{"formula": "a-In-Si-Zn-O (In:Si:Zn = 3:1:2) containing an H_i defect", "case": "N = 145 atoms, sample 3", "xc": "HSE06 + transition-state theory with r2SCAN prefactors", "remark": "a learned potential made the glass; the activation energy is too high, to judge by measurements on In-Ga-Zn oxides", "log10 diffusion coefficient (cm²/s) of the defect with charge +1 at T = 100 °C": -17.1, "log10 diffusion coefficient (cm²/s) of the defect with charge +1 at T = 200 °C": -13.9, "log10 diffusion coefficient (cm²/s) of the defect with charge +1 at T = 300 °C": -11.8, "log10 diffusion coefficient (cm²/s) of the defect with charge +1 at T = 400 °C": -10.3}
{"formula": "oxygen vacancy in amorphous In–Ga–Zn–O (In:Ga:Zn = 1:3:2)", "case": "N = 168 atoms, sample 1", "xc": "r2SCAN + transition-state theory", "remark": "a learned potential made the glass; not checked against measurements; corrected for the glass's own relaxation", "trap-limited defect diffusivity at 100 °C as log10(D in cm²/s), E_F at the CBM, trapping in charge state 0": -20.4, "trap-limited defect diffusivity at 200 °C as log10(D in cm²/s), E_F at the CBM, trapping in charge state 0": -16.4, "trap-limited defect diffusivity at 300 °C as log10(D in cm²/s), E_F at the CBM, trapping in charge state 0": -13.9}
{"formula": "a-In-Ga-O (In:Ga = 1:5) containing an H_i defect", "case": "N = 180 atoms, sample 4", "xc": "r2SCAN + transition-state theory", "remark": "a learned potential made the glass; the activation energy is too high, to judge by measurements", "log10 diffusion coefficient (cm²/s) of the defect with charge +1 at T = 100 °C": -18.2, "log10 diffusion coefficient (cm²/s) of the defect with charge +1 at T = 200 °C": -14.6, "log10 diffusion coefficient (cm²/s) of the defect with charge +1 at T = 300 °C": -12.3}
{"formula": "V_O in a-Ga-Zn-O (Ga:Zn = 5:1)", "case": "N = 174 atoms, sample 5", "xc": "r2SCAN + transition-state theory", "remark": "a learned potential made the glass; not checked against measurements; corrected for the glass's own relaxation", "trap-limited defect diffusivity at 100 °C as log10(D in cm²/s), E_F at the CBM, trapping in charge state 0": -24.6, "trap-limited defect diffusivity at 200 °C as log10(D in cm²/s), E_F at the CBM, trapping in charge state 0": -19.5, "trap-limited defect diffusivity at 300 °C as log10(D in cm²/s), E_F at the CBM, trapping in charge state 0": -16.2, "trap-limited defect diffusivity at 400 °C as log10(D in cm²/s), E_F at the CBM, trapping in charge state 0": -13.8}
{"formula": "a-In-Ga-Zn-O (In:Ga:Zn = 2:3:1) containing an H_i defect", "case": "N = 174 atoms, sample 6", "xc": "DD-PBE0 + transition-state theory with r2SCAN prefactors", "remark": "a learned potential made the glass; the activation energy is too high, to judge by measurements", "trap-limited defect diffusivity at 100 °C as log10(D in cm²/s), E_F at the CBM, trapping in charge state -1": -25.0, "trap-limited defect diffusivity at 200 °C as log10(D in cm²/s), E_F at the CBM, trapping in charge state -1": -20.0, "trap-limited defect diffusivity at 300 °C as log10(D in cm²/s), E_F at the CBM, trapping in charge state -1": -16.8, "trap-limited defect diffusivity at 400 °C as log10(D in cm²/s), E_F at the CBM, trapping in charge state -1": -14.5}
{"formula": "a-In-Ga-Zn-O (In:Ga:Zn = 1:3:6) containing an H_i defect", "case": "averaged across samples", "xc": "HSE06 + transition-state theory with r2SCAN prefactors", "remark": "a learned potential made the glass; the activation energy is too high, to judge by measurements", "log10 diffusion coefficient (cm²/s) of the defect with charge +1 at T = 100 °C": -16.3}
{"formula": "a-In-Ga-Zn-O (In:Ga:Zn = 2:1:3) containing an H_i defect", "case": "averaged across samples", "xc": "HISS + transition-state theory with r2SCAN prefactors", "remark": "a learned potential made the glass; the activation energy is too high, to judge by measurements", "log10 diffusion coefficient (cm²/s) of the defect with charge +1 at T = 100 °C": -19.5}
{"formula": "O vacancy in low-density a-InGaZnO4 (density 5.24 g/cm³)", "case": "N = 168 atoms, sample 2", "xc": "HISS + transition-state theory with r2SCAN prefactors", "remark": "a learned potential made the glass; not checked against measurements", "log10 diffusion coefficient (cm²/s) of the defect with charge +2 at T = 100 °C": -24.2, "log10 diffusion coefficient (cm²/s) of the defect with charge +2 at T = 200 °C": -19.5, "log10 diffusion coefficient (cm²/s) of the defect with charge +2 at T = 300 °C": -16.5, "log10 diffusion coefficient (cm²/s) of the defect with charge +2 at T = 400 °C": -14.4}
{"formula": "a-In-Ga-Sn-O (In:Ga:Sn = 4:1:1) containing an H_i defect", "case": "averaged across samples", "xc": "HSE06 + transition-state theory with r2SCAN prefactors", "remark": "a learned potential made the glass; the activation energy is too high, to judge by measurements on In-Ga-Zn oxides", "trap-limited defect diffusivity at 100 °C as log10(D in cm²/s), E_F at the CBM, trapping in charge state -1": -19.5, "trap-limited defect diffusivity at 200 °C as log10(D in cm²/s), E_F at the CBM, trapping in charge state -1": -15.7, "trap-limited defect diffusivity at 300 °C as log10(D in cm²/s), E_F at the CBM, trapping in charge state -1": -13.2, "trap-limited defect diffusivity at 400 °C as log10(D in cm²/s), E_F at the CBM, trapping in charge state -1": -11.4}
{"formula": "a-Sn-Zn-O (Sn:Zn = 1:1) containing an H_i defect", "case": "N = 155 atoms, sample 5", "xc": "HSE06 + transition-state theory with r2SCAN prefactors", "remark": "a learned potential made the glass; the activation energy is too high, to judge by measurements on In-Ga-Zn oxides", "log10 diffusion coefficient (cm²/s) of the defect with charge +1 at T = 100 °C": -17.7, "log10 diffusion coefficient (cm²/s) of the defect with charge +1 at T = 200 °C": -14.3, "log10 diffusion coefficient (cm²/s) of the defect with charge +1 at T = 300 °C": -12.1, "log10 diffusion coefficient (cm²/s) of the defect with charge +1 at T = 400 °C": -10.6}
{"formula": "an O vacancy in amorphous Ga-Zn oxide (Ga:Zn = 1:5)", "case": "150-atom sample no. 1", "xc": "HSE06 + transition-state theory with r2SCAN prefactors", "remark": "a learned potential made the glass; not checked against measurements", "trap-limited defect diffusivity at 100 °C as log10(D in cm²/s), E_F at the CBM, trapping in charge state 0": -20.9, "trap-limited defect diffusivity at 200 °C as log10(D in cm²/s), E_F at the CBM, trapping in charge state 0": -16.7, "trap-limited defect diffusivity at 300 °C as log10(D in cm²/s), E_F at the CBM, trapping in charge state 0": -14.1, "trap-limited defect diffusivity at 400 °C as log10(D in cm²/s), E_F at the CBM, trapping in charge state 0": -12.2}
{"formula": "interstitial H in amorphous In2O3 (in cells of 150 atoms)", "case": "N = 150 atoms, sample 1", "xc": "DD-PBE0 + transition-state theory with r2SCAN prefactors", "remark": "a learned potential made the glass; the activation energy is too high, to judge by measurements on In-Ga-Zn oxides", "log10 diffusion coefficient (cm²/s) of the defect with charge +1 at T = 100 °C": -17.7, "log10 diffusion coefficient (cm²/s) of the defect with charge +1 at T = 200 °C": -14.2, "log10 diffusion coefficient (cm²/s) of the defect with charge +1 at T = 300 °C": -12.0, "log10 diffusion coefficient (cm²/s) of the defect with charge +1 at T = 400 °C": -10.4}
{"formula": "a-In-Mg-O (In:Mg = 5:1) containing an H_i defect", "case": "N = 145 atoms, sample 5", "xc": "HISS + transition-state theory with r2SCAN prefactors", "remark": "a learned potential made the glass; the activation energy is too high, to judge by measurements on In-Ga-Zn oxides", "log10 diffusion coefficient (cm²/s) of the defect with charge +1 at T = 100 °C": -16.7, "log10 diffusion coefficient (cm²/s) of the defect with charge +1 at T = 200 °C": -13.7, "log10 diffusion coefficient (cm²/s) of the defect with charge +1 at T = 300 °C": -11.7, "log10 diffusion coefficient (cm²/s) of the defect with charge +1 at T = 400 °C": -10.3}
{"formula": "V_O in a-In-Zn-O (In:Zn = 5:1)", "case": "N = 174 atoms, sample 7", "xc": "r2SCAN + transition-state theory", "remark": "a learned potential made the glass; not checked against measurements; corrected for the glass's own relaxation", "log10 diffusion coefficient (cm²/s) of the defect with charge +2 at T = 200 °C": -11.1}
{"formula": "a-In-Ga-Zn-O (In:Ga:Zn = 4:1:1) containing an H_i defect", "case": "N = 174 atoms, sample 1", "xc": "HSE06 + transition-state theory with r2SCAN prefactors", "remark": "a learned potential made the glass; the activation energy is too high, to judge by measurements", "log10 diffusion coefficient (cm²/s) of the defect with charge +1 at T = 100 °C": -21.7, "log10 diffusion coefficient (cm²/s) of the defect with charge +1 at T = 200 °C": -17.3, "log10 diffusion coefficient (cm²/s) of the defect with charge +1 at T = 300 °C": -14.4, "log10 diffusion coefficient (cm²/s) of the defect with charge +1 at T = 400 °C": -12.4}
{"formula": "a-In-W-O (In:W = 5:1) containing an H_i defect", "case": "N = 165 atoms, sample 3", "xc": "HSE06 + transition-state theory with r2SCAN prefactors", "remark": "a learned potential made the glass; the activation energy is too high, to judge by measurements on In-Ga-Zn oxides", "trap-limited defect diffusivity at 100 °C as log10(D in cm²/s), E_F at the CBM, trapping in charge state -1": -16.8, "trap-limited defect diffusivity at 200 °C as log10(D in cm²/s), E_F at the CBM, trapping in charge state -1": -13.5, "trap-limited defect diffusivity at 300 °C as log10(D in cm²/s), E_F at the CBM, trapping in charge state -1": -11.5, "trap-limited defect diffusivity at 400 °C as log10(D in cm²/s), E_F at the CBM, trapping in charge state -1": -10.1}
{"formula": "a-In-Ga-Zn-O (In:Ga:Zn = 1:1:2) containing an H_i defect", "case": "N = 162 atoms, sample 4", "xc": "DD-PBE0 + transition-state theory with r2SCAN prefactors", "remark": "a learned potential made the glass; the activation energy is too high, to judge by measurements", "trap-limited defect diffusivity at 400 °C as log10(D in cm²/s), E_F at the CBM, trapping in charge state -1": -12.4}
{"formula": "a-In-Ga-Zn-O (In:Ga:Zn = 3:1:1) containing an H_i defect", "case": "N = 168 atoms, sample 7", "xc": "HSE06 (relaxed in HSE06) + transition-state theory with r2SCAN prefactors", "remark": "a learned potential made the glass; the activation energy is too high, to judge by measurements", "log10 diffusion coefficient (cm²/s) of the defect with charge +1 at T = 100 °C": -17.3, "log10 diffusion coefficient (cm²/s) of the defect with charge +1 at T = 200 °C": -13.8, "log10 diffusion coefficient (cm²/s) of the defect with charge +1 at T = 300 °C": -11.6}
{"formula": "oxygen vacancy in amorphous In–Ga–Zn–O (In:Ga:Zn = 3:2:1)", "case": "N = 174 atoms, sample 8", "xc": "HISS + transition-state theory with r2SCAN prefactors", "remark": "a learned potential made the glass; not checked against measurements", "log10 diffusion coefficient (cm²/s) of the defect with charge +2 at T = 100 °C": -23.4, "log10 diffusion coefficient (cm²/s) of the defect with charge +2 at T = 200 °C": -18.6, "log10 diffusion coefficient (cm²/s) of the defect with charge +2 at T = 300 °C": -15.6}
{"formula": "a-In-Ga-Zn-O (In:Ga:Zn = 1:2:1) containing an H_i defect", "case": "N = 171 atoms, sample 6", "xc": "HSE06 (relaxed in HSE06) + transition-state theory with r2SCAN prefactors", "remark": "a learned potential made the glass; the activation energy is too high, to judge by measurements", "log10 diffusion coefficient (cm²/s) of the defect with charge +1 at T = 100 °C": -13.8, "log10 diffusion coefficient (cm²/s) of the defect with charge +1 at T = 200 °C": -11.4, "log10 diffusion coefficient (cm²/s) of the defect with charge +1 at T = 300 °C": -9.9, "log10 diffusion coefficient (cm²/s) of the defect with charge +1 at T = 400 °C": -8.8}
{"formula": "H interstitial in amorphous SnO2", "case": "N = 156 atoms, sample 1", "xc": "HSE06 + transition-state theory with r2SCAN prefactors", "remark": "a learned potential made the glass; the activation energy is too high, to judge by measurements on In-Ga-Zn oxides", "log10 diffusion coefficient (cm²/s) of the defect with charge +1 at T = 100 °C": -18.2, "log10 diffusion coefficient (cm²/s) of the defect with charge +1 at T = 200 °C": -14.7, "log10 diffusion coefficient (cm²/s) of the defect with charge +1 at T = 300 °C": -12.4, "log10 diffusion coefficient (cm²/s) of the defect with charge +1 at T = 400 °C": -10.8}
{"formula": "interstitial H in amorphous Sn-Zn oxide (Sn:Zn = 1:2)", "case": "154-atom sample no. 5", "xc": "r2SCAN + transition-state theory", "remark": "a learned potential made the glass; the activation energy is too high, to judge by measurements on In-Ga-Zn oxides", "trap-limited defect diffusivity at 100 °C as log10(D in cm²/s), E_F at the CBM, trapping in charge state -1": -14.7, "trap-limited defect diffusivity at 200 °C as log10(D in cm²/s), E_F at the CBM, trapping in charge state -1": -11.9, "trap-limited defect diffusivity at 300 °C as log10(D in cm²/s), E_F at the CBM, trapping in charge state -1": -10.1, "trap-limited defect diffusivity at 400 °C as log10(D in cm²/s), E_F at the CBM, trapping in charge state -1": -8.9}
{"formula": "a-In-Al-Zn-O (In:Al:Zn = 3:1:2) containing an H_i defect", "case": "averaged across samples", "xc": "HSE06 + transition-state theory with r2SCAN prefactors", "remark": "a learned potential made the glass; the activation energy is too high, to judge by measurements on In-Ga-Zn oxides", "trap-limited defect diffusivity at 100 °C as log10(D in cm²/s), E_F at the CBM, trapping in charge state -1": -18.5, "trap-limited defect diffusivity at 200 °C as log10(D in cm²/s), E_F at the CBM, trapping in charge state -1": -14.9, "trap-limited defect diffusivity at 300 °C as log10(D in cm²/s), E_F at the CBM, trapping in charge state -1": -12.6, "trap-limited defect diffusivity at 400 °C as log10(D in cm²/s), E_F at the CBM, trapping in charge state -1": -10.9}
{"formula": "interstitial H in amorphous In-Zn oxide (In:Zn = 1:1)", "case": "162-atom sample no. 6", "xc": "HISS + transition-state theory with r2SCAN prefactors", "remark": "a learned potential made the glass; the activation energy is too high, to judge by measurements", "log10 diffusion coefficient (cm²/s) of the defect with charge +1 at T = 100 °C": -17.4}